DFT results

Q: What does BEEF-vdW give for Mg₂AgAlTe₄ (I4̄2m) (biaxially strained by -0.5% in the (100) plane)?
A: The hole eff. mass (directional harmonic avg.) is 0.429 m_0, the elastic strain energy is 0.143 meV/atom and the average in-plane normal stress (+ tensile, − compressive) is -0.203 GPa.